Computed values

r²SCAN run on orthorhombic ordered RbSr₀.₅Ca₀.₅As₀.₅P₀.₅ (Pmm2), (1,1) superlattice finished: hole mass (harmonic mean over directions) = 1.049 m_e, shear modulus (Hill average) = 10.05 GPa, Young's modulus (Hill average) = 26.19 GPa, Poisson's ratio (Hill average) = 0.303, longitudinal speed of sound in a polycrystal = 3.396 km/s, transverse speed of sound in a polycrystal = 1.805 km/s
PBEsol run on tetragonal ordered Fe₂TiSi₀.₅Ge₀.₅ (P4/mmm), (1,1) superlattice (remark: doubtful: the gap is so narrow that the bands may be inverted) finished: hole mass (harmonic mean over directions) = 0.294 m_e
PBEsol run on trigonal ordered NaCuBr₀.₅Cl₀.₅I (P3m1), (1,1) superlattice finished: hole mass (harmonic mean over directions) = 0.602 m_e
rev-vdW-DF2 run on trigonal As1 In1 S1 Se2 (P3m1) (remark: doubtful) finished: hole mass (harmonic mean over directions) = 0.578 m_e
r²SCAN+D3(BJ) run on monoclinic Ag1 O2 P1 (Pm) finished: hole mass (harmonic mean over directions) = 0.463 m_e
HLE16 run on monoclinic Ag1 As1 Ga3 P1 Se2 (Pm), (2,2) superlattice (remark: doubtful) finished: hole mass (harmonic mean over directions) = 0.374 m_e
PBEsol run on rhombohedral scandium indium sulfide Sc₃InS₆ (R3) finished: hole mass (harmonic mean over directions) = 0.464 m_e
SCAN run on rhombohedral C1 S1 Y2 (R3m) finished: hole mass (harmonic mean over directions) = 0.429 m_e
r²SCAN+rVV10 run on Sr2FeCuO4 (C2/m), 2 + 2 superlattice (remark: not the ground state; doubtful) finished: hole mass (harmonic mean over directions) = 0.834 m_e
r²SCAN run on triclinic ordered CuIn₀.₅Al₀.₅SSe (P1) finished: hole mass (harmonic mean over directions) = 0.507 m_e
r²SCAN run on orthorhombic Ge2 O8 Sn1 Zr1 (Cmmm), (1,1) superlattice finished: hole mass (harmonic mean over directions) = 1.567 m_e
LDA run on orthorhombic ordered CdSi₀.₅Ge₀.₅N₂ (P222₁), (2,2) superlattice (remark: doubtful) finished: hole mass (harmonic mean over directions) = 1.045 m_e